First-principles data

Crystal & Case & Theory & Remark & Adsorption energy E$_{ads}$ (negative = bound) [eV] & ΔE$_{ads}$ relative to the clean surface (positive = weaker adsorption) [eV] \\
\hline
Ir(acac)(CO)2 adsorbed on Ir(211) precovered with 7.7 CO per nm² & 1.82 nm² cell, acac: acetylacetonate & r2SCAN+rVV10//rev-vdW-DF2 & the same calculation in rev-vdW-DF2 missed its lab check on clean surfaces; an adsorbed state may be short-lived; it may split as it lands & -2.75 & 2.35 \\